Computed values

## interstitial H near the SiO₂/Si(001) interface, 7.1 Å into the Si from interface 1, bonded to 2 Si at charge +1, bonded to 1 Si at charge -1
HISS results
remark: one site in one model; a metastable level in HSE06; the same calculation in HSE06 missed its lab check
transition level above valence band of Si (+1/0): 1.19 eV